First-principles data

r2SCAN+rVV10 run on AgNd2Se (space group R-3m) finished: shear modulus G = 25 GPa, elastic modulus (E) = 67 GPa
r²SCAN run on LaO4Ra3 (space group C2/m) finished: density = 8.50 g/cm3, formation energy with respect to competing phases = 77 meV per atom, cohesive energy of the solid = 5.12 eV/atom, total density of states (TDOS) at EF = 0.25 per eV per atom
HSE06 run on CoGa2O4 (cobalt gallate) (space group P4122) finished: theoretical minimum direct band gap = 2.87 eV
r2SCAN+rVV10 run on TiO(SO4) (space group C2/c), (111) surface (remark: perhaps lowered by a distortion) finished: surface formation energy = 0.83 J m⁻²
r2SCAN+rVV10 run on CaInSb (space group Cmcm) finished: density = 4.99 g/cm3, formation energy with respect to competing phases = -11 meV per atom, cohesive energy of the solid = 3.33 eV/atom, total density of states (TDOS) at EF = 0.06 per eV per atom
r²SCAN run on Ni3B (trinickel boride) (space group Pnma) finished: E_f = -0.24 eV/atom [lab value: formation enthalpy -88.9 kJ/mol (orthorhombic, 298 K)]
r²SCAN run on KPd5As3 (space group Cmcm) finished: density = 7.83 g/cm3, formation energy with respect to competing phases = -19 meV per atom, cohesive energy of the solid = 3.80 eV/atom, total density of states (TDOS) at EF = 0.44 per eV per atom
r²SCAN run on AuGaLi2 (space group F-43m), (110) face finished: surface formation energy = 0.88 J m⁻²
r²SCAN run on Bi6InO36Y17 (space group P1), (001) face finished: surface formation energy = 0.93 J m⁻²
HSE06 run on Ba2Cd2O11P2Te (space group P21/c) finished: theoretical band gap = 5.27 eV
r²SCAN run on Bi3O7Pb (space group C2221), (130) face (remark: perhaps lowered by a distortion) finished: surface formation energy = 0.48 J m⁻²
r²SCAN run on Li5GaGe2O8 (space group Cc) finished: E_f = -2.16 eV/atom
LDA run on ZrTaC2 (space group R-3m) finished: shear modulus G = 216 GPa, elastic modulus (E) = 522 GPa
r²SCAN run on Au2Cd4K (space group I4/mmm), neutral cadmium-site vacancy finished: M_tot(with vacancy) − M_tot(pristine) = 0.00 μ_B
r²SCAN run on Ti11OsB24 (space group R-3m) finished: shear modulus G = 245 GPa, elastic modulus (E) = 562 GPa
r2SCAN+rVV10 run on Te4Zr (space group P4/mcc) finished: E_f = -0.66 eV/atom